Calculated properties

At the PBEsol on HSE06 geometries level, Cu on Zn's site next to a vacancy of Zn in wurtzite ZnO in P63mc (charge -1, spin 1, about Cs symmetry, nucleus: Cu with 4 O at 1.82 to 1.93 Å, part of the defect and with the most spin) (remark: transition-metal guests' couplings missed their lab check; much of the isotropic part may be the PAW potential's error; the orbital term is left out, and may be large) shows a Fermi contact contribution to the ⁶³Cu hyperfine coupling of -111 MHz.
At the PBEsol on HSE06 geometries level, Cu in an interstitial position (Cuᵢ) in alpha-alumina in R3̄c (charge +2, spin 1/2, about Ci symmetry, nucleus: Cu with 6 O at 1.93 to 2.06 Å and 2 Al at 2.25 Å, part of the defect and with the most spin) (remark: transition-metal guests' couplings missed their lab check; much of the isotropic part may be the PAW potential's error; the orbital term is left out, and may be large) shows a Fermi contact contribution to the ⁶³Cu hyperfine coupling of -192 MHz.
At the DD-PBE0 on HSE06 geometries level, a substitutional Cu dopant (Cu_C) in cubic diamond (carbon) (charge +1, spin 1, about C3v symmetry, nucleus: Cu with 7 C at 1.79 to 2.48 Å, part of the defect and with the most spin) (remark: transition-metal guests' couplings missed their lab check; much of the isotropic part may be the PAW potential's error; the orbital term is left out, and may be large) shows a Fermi contact contribution to the ⁶³Cu hyperfine coupling of -67.6 MHz.
At the PBEsol on HSE06 geometries level, Zn on Si's site next to interstitial Cu in diamond cubic Si in Fd-3m (charge 0, spin 1/2, about Cs symmetry, nucleus: Cu with 1 Zn at 2.32 Å and 7 Si at 2.52 to 2.89 Å, part of the defect, 2.53 Å from the atom with the most spin) (remark: transition-metal guests' couplings missed their lab check; much of the isotropic part may be the PAW potential's error; the orbital term is left out, and may be large) shows a Fermi contact contribution to the ⁶³Cu hyperfine coupling of -37.4 MHz.
At the r²SCAN on HSE06 geometries level, the C-Cu pair (C_Si–Cuᵢ) in α-quartz silica in P3₂21 (charge +2, spin 1/2, about C1 symmetry, nucleus: Cu with 3 O at 1.80 to 2.14 Å and 1 Si at 2.61 Å, part of the defect and with the most spin) (remark: transition-metal guests' couplings missed their lab check; much of the isotropic part may be the PAW potential's error; the orbital term is left out, and may be large) shows a Fermi contact contribution to the ⁶³Cu hyperfine coupling of 612 MHz.
At the DD-PBE0 on HSE06 geometries level, Cu on Si's site in 4H-SiC in P63mc (4H polytype, charge -2, spin 1/2, on the hexagonal site of Si, about Cs symmetry, nucleus: Cu with 4 C at 2.01 to 2.05 Å, part of the defect and with the most spin) (remark: transition-metal guests' couplings missed their lab check; much of the isotropic part may be the PAW potential's error; the orbital term is left out, and may be large) shows a Fermi contact contribution to the ⁶³Cu hyperfine coupling of -121 MHz.
At the r²SCAN on HSE06 geometries level, a Cu atom occupying a Hf lattice site (Cu_Hf) in HfZrO₄ (HZO) in Pc (polar orthorhombic phase, Hf and Zr in alternate (001) planes, charge -2, spin 1/2, about C1 symmetry, nucleus: Cu with 5 O at 1.99 to 2.21 Å, part of the defect and with the most spin) (remark: transition-metal guests' couplings missed their lab check; much of the isotropic part may be the PAW potential's error; the orbital term is left out, and may be large) shows a Fermi contact contribution to the ⁶³Cu hyperfine coupling of -266 MHz.
According to DD-PBE0 on HSE06 geometries, a Cu atom occupying a Si lattice site (Cu_Si) in sinoite (disilicon dinitride oxide) (charge +1, spin 2, about C1 symmetry, nucleus: Cu with 1 O at 1.78 Å and 3 N at 1.85 to 1.97 Å, part of the defect and with the most spin) (remark: transition-metal guests' couplings missed their lab check; much of the isotropic part may be the PAW potential's error; the orbital term is left out, and may be large) has a Fermi contact contribution to the ⁶³Cu hyperfine coupling of -131 MHz.